{"formula": "Mo2Ni3Si", "sg": "P63/mmc", "xc": "DFT (r2SCAN)", "bulk modulus [GPa]": 263}
{"formula": "Ta10PdAu9N8", "sg": "Pmm2", "xc": "DFT (r2SCAN)", "formation energy [eV per atom]": -0.8}
{"formula": "Zn14InGa3O20", "sg": "Cmc2_1", "xc": "hybrid DFT (HSE06)", "calculated least direct gap [eV]": 2.19}
{"formula": "BaCaCdGa2GeO8", "sg": "Pc", "xc": "DFT (r2SCAN)", "formation energy [eV per atom]": -2.3}
{"formula": "SrRuH8", "sg": "I-4m2", "xc": "DFT (r2SCAN)", "density [g/cm³]": 3.55, "cohesive energy [eV/atom]": 2.97}
{"formula": "RbCa5Ta2Nb4O19", "sg": "Pmc2_1", "xc": "DFT (r2SCAN)", "mean surface energy of the equilibrium shape [J/m²]": 0.54, "share of the equilibrium shape on its main form of face [%]": 70, "flatness of the equilibrium shape": 4.12, "elongation of the equilibrium shape": 1.05, "formation energy of a 5 nm particle [eV per atom]": -3.017}
{"formula": "ω-Hf", "case": "(10-12) face", "observed": "Hf (P63/mmc): work function 3.65 eV (value at 0 K, vacuum thermionic emission)", "xc": "DFT (r2SCAN)", "work function [eV]": 3.6}
{"formula": "Sr16AuZr7O32", "sg": "P-1", "xc": "r2SCAN0", "remark": "the magnetic order is undecided", "largest atomic moment [μB]": 0.32}
{"formula": "La3AsTe3", "sg": "P213", "xc": "DFT (r2SCAN)", "calculated least direct gap [eV]": 1.13}
{"formula": "Cs2Mg25H52", "sg": "P1", "xc": "r2SCAN+rVV10", "remark": "with most of the surface rearranged", "share of the equilibrium shape on its main form of face [%]": 54}
{"formula": "AgInP2O7", "sg": "P2_1/c", "case": "(1 0 0) face", "xc": "DFT (r2SCAN)", "surface energy [J/m²]": 0.5}
{"formula": "CsTi3PbBi3", "sg": "R-3m", "xc": "r2SCAN+rVV10", "bulk modulus [GPa]": 40}
{"formula": "Li3Ta8Ir8Al3Sn5", "sg": "Pmm2", "case": "(1 0 0) face", "xc": "DFT (PBEsol)", "surface energy [J/m²]": 2.5}
{"formula": "Cd2SF2", "sg": "P-3m1", "xc": "r2SCAN+rVV10", "binding energy of a hydrogen-like donor [meV]": 19.0, "orbital radius of a hydrogen-like donor [Å]": 27.2, "static permittivity that screens a point charge": 13.8}
{"formula": "Sc3Au3Sb4", "sg": "I-43d", "xc": "DFT (r2SCAN)", "formation energy [eV per atom]": -0.7}
{"formula": "Cs3K(TeO3)2", "sg": "P-1", "xc": "hybrid DFT (HSE06)", "calculated least direct gap [eV]": 4.66}